{"formula": "Hf2PSe2", "sg": "R-3m", "xc": "OFR2", "electronic DOS in a window of about ±0.2 eV centered on the Fermi energy [states/eV per atom]": 0.296}
{"formula": "Mg₅In", "sg": "Amm2", "case": "(100) facet, 9.7 Å thick layer", "xc": "TM", "remark": "doubtful: it includes the strain energy of another functional's geometry", "surface energy per unit area [J/m2]": 0.91}
{"formula": "LaHfGe₃", "sg": "P6₃/mmc", "case": "point defect Heᵢ×, 30-site supercell", "xc": "LDA", "electronic DOS in a window of about ±0.4 eV centered on the Fermi energy [states/eV per atom]": 0.276}
{"formula": "CoCu₂Al₃", "sg": "P3m1", "case": "(112̄0) facet, 5.4 Å thick layer", "xc": "r2SCAN+rVV10", "remark": "doubtful: it includes the strain energy of another functional's geometry", "surface energy per unit area [J/m2]": 1.67}
{"formula": "Pt3Ni7", "sg": "Pmm2", "case": "(110) surface, 4.2 Å film", "xc": "HSE06", "remark": "doubtful: the cells may be in different spin or electronic states, so their differences needn't come from the stated change", "WF [eV]": 4.78}
{"formula": "La2OS2", "sg": "Cmc21", "case": "(010) surface, 22.9 Å film", "xc": "HISS+SOC", "ionization potential (IP) [eV]": 5.58}
{"formula": "ScPdGa4", "sg": "P21/m", "case": "Ge substituting for Ga (5-fold site), 1 in 16", "xc": "PET-MAD-S 1.6 (machine-learned potential)", "ΔE_sub [eV]": 0.44}
{"formula": "Mo5Ge3C", "sg": "P63/mcm", "case": "B substituting for C, 1 in 4", "xc": "LDA", "electronic DOS in a window of about ±0.4 eV centered on the Fermi energy [states/eV per atom]": 0.739}
{"formula": "rutile MgF₂", "case": "point defect S_F, (001)-oriented, in-plane biaxial strain of -1%, 1 of 16 sites doped", "xc": "LDA", "calculated widest gap in the density of states around EF [eV]": 3.648, "calculated occupied-unoccupied gap [eV]": 0.504, "measured": "undoped MgF2 (P42/mnm): band gap = 12.0 eV"}
{"formula": "Be2Cd2Zn3S7", "sg": "Cm", "case": "In substituting for Cd (site 2 of 2), 1 in 6", "xc": "PBEsol", "remark": "doubtful: the moment doesn't fit the electron count, so bands are partly filled on this k-mesh", "net magnetic moment of the simulation cell (spin only) [μ_B]": 0.889, "max. atomic spin moment ms [μ_B]": 0.200}
{"formula": "K₄H₃F", "sg": "Pm3̄m", "case": "point defect Cl_F, 1 in every 4 substituted", "xc": "r2SCAN", "calculated widest gap in the density of states around EF [eV]": 3.883, "calculated occupied-unoccupied gap [eV]": 3.883}
{"formula": "Cd2Ge2PAs3", "sg": "C2", "xc": "r2SCAN", "calculated bandgap [eV]": 0.40}
{"formula": "Ti₃Ni₄", "sg": "R3̄", "case": "point defect Ta_Ti, 1 in every 12 substituted", "xc": "PET-OMat-S (machine-learned potential)", "ΔE_sub [eV]": 0.47}
{"formula": "Fe₄Ni", "case": "film, in (101̄1) orientation,, approx. thickness: 8 Å, orientation: {733} (parent cubic basis), substitution: Ru for outermost Fe", "xc": "GAM", "magnetic moment [Bohr magnetons per atom]": 2.17}
{"formula": "Sr₂CoReO₆", "sg": "P2₁/c", "xc": "PBEsol", "remark": "not the ground state", "magnetic moment [Bohr magnetons per atom]": 0.20}
{"formula": "Ni₅SnSe₂", "sg": "I4/mmm", "case": "ultrathin sheet, layer number N = 1", "xc": "r2SCAN+rVV10", "average nearest-neighbor distance [Å]": 2.382, "vertical height h between the lowest and highest atoms [Å]": 6.552, "lattice parameter along the a axis [Å]": 3.653}
{"formula": "Sr2FeAlO6", "sg": "P4/mmm", "case": "neutral O vacancy (next to 1 Al and 1 Fe), 40-atom cell", "xc": "PBEsol", "remark": "doubtful", "net magnetic moment of the simulation cell (spin only) [μ_B]": 13.73}
{"formula": "Fe₂Pt₃Ni", "sg": "P4/mmm", "case": "(110) facet, 7.6 Å thick layer", "xc": "r2SCAN", "electronic DOS in a window of about ±0.2 eV centered on the Fermi energy [states/eV per atom]": 0.995, "DOS spin polarization near EF [%]": -59.98, "max. atomic spin moment ms [μ_B]": 3.447}
{"formula": "Sr₂In₃", "sg": "Fdd2", "xc": "PET-OMAD-S (machine-learned potential)", "lowest Γ-point phonon frequency excluding acoustic modes (imaginary reported as negative) [1/cm]": 49.22}
{"formula": "ordered Ta₀.₅Nb₀.₅Co₂Al", "sg": "P4/mmm", "xc": "LDA", "remark": "doubtful: it includes the strain energy of another functional's geometry", "mixing enthalpy with respect to Fm3̄m NbCo₂Al and Fm3̄m TaCo₂Al [meV/atom]": -0.135}
{"formula": "Y₅Ga₂Sn", "sg": "Fmmm", "case": "point defect V_Sn×, 32-site supercell", "xc": "HISS", "electronic DOS in a window of about ±0.4 eV centered on the Fermi energy [states/eV per atom]": 0.680}
{"formula": "RbNaS", "sg": "P4/nmm", "case": "(100) surface, 9.3 Å film", "xc": "HSE06", "average nearest-neighbor distance [Å]": 2.882, "distance between the top and bottom atomic planes of the slab [Å]": 7.032, "minimum distance between any two atoms [Å]": 2.660}
{"formula": "TaMo₃CN₃", "sg": "P3m1", "case": "point defect V_N× (site 1 of 3), 32-atom host supercell, chemical potentials taken from the elemental phases", "xc": "MACE-MPA-0 (machine-learned potential)", "defect formation enthalpy ΔHf [eV]": 1.17}
{"formula": "Au₃Sn₂Sb", "sg": "C2/c", "xc": "PBEsol", "incompressibility [GPa]": 77}
{"formula": "PdNiGe", "sg": "P4/nmm", "case": "point defect Ag_Ge, 1 in every 8 substituted", "xc": "PET-OMat-S (machine-learned potential)", "ΔE_sub [eV]": 2.07}
{"formula": "Ta₈W", "sg": "I4/mmm", "case": "(100) facet, 19.6 Å thick layer", "xc": "mBEEF", "remark": "doubtful: it includes the strain energy of another functional's geometry", "surface energy per unit area [J/m2]": 2.54}
{"formula": "GeSiC", "sg": "P3̄m1", "case": "point defect Si_Ge×, 24-atom host supercell, chemical potentials taken from the elemental phases", "xc": "MACE-MPA-0 (machine-learned potential)", "defect formation enthalpy ΔHf [eV]": -0.60}
{"formula": "ordered PbS₀.₆Te₀.₄", "sg": "R3̄m", "case": "(010) facet, 8.7 Å thick layer", "xc": "HSE06", "calculated bandgap [eV]": 1.65}
{"formula": "BaSrGe2", "sg": "Pmc21", "xc": "r2SCAN", "electronic DOS in a window of about ±0.2 eV centered on the Fermi energy [states/eV per atom]": 0.282}
{"formula": "Pt4Ag5", "sg": "I4/mmm", "xc": "HSE06", "remark": "doubtful: it includes the strain energy of another functional's geometry", "enthalpy of formation [eV per atom]": 0.00}
{"formula": "Al₆SbPAs₄", "sg": "Cm", "xc": "PBEsol", "ρ [g/cm3]": 3.626, "average nearest-neighbor distance [Å]": 2.440, "lattice parameter along the a axis [Å]": 7.008, "lattice constant b [Å]": 12.15, "lattice parameter c [Å]": 7.007, "β angle of the conventional unit cell [deg]": 109.4}
{"formula": "Fr2PdH6", "sg": "Fm-3m", "case": "(110) surface, 6.4 Å film", "xc": "HSE06", "electron affinity χ [eV]": 1.03}